Simulation summary

NiRuZnAl in Pmmm by r2SCAN => imaginary part of the interband dielectric function at 0.5 eV 34, imaginary part of the interband dielectric function at 0.75 eV 29, imaginary part of the interband dielectric function at 1 eV 22, imaginary part of the interband dielectric function at 1.25 eV 20, imaginary part of the interband dielectric function at 1.5 eV 21, imaginary part of the interband dielectric function at 2 eV 19